DFT results

crystal & symmetry & theory & result \\
\hline
tetragonal Sc$_4$GaS$_3$ & #139 & r2SCAN & CIELAB lightness 71; a* (CIELAB colour) 1; CIELAB b* 6; C*$_{ab}$ 6 \\
rhombohedral CdMoF$_6$ & #148 & r2SCAN+U & electric field gradient V$_{zz}$ at Cd -1.97 ×10²¹ V/m²; cadmium electric field gradient (EFG) asymmetry parameter 0.00; electric field gradient V$_{zz}$ at Mo 17.1 ×10²¹ V/m²; molybdenum electric field gradient (EFG) asymmetry parameter 0.00; abs(C$_Q$) for Mo 9.07 MHz; highest zero-field quadrupole resonance frequency of the Mo nuclei 2.72 MHz \\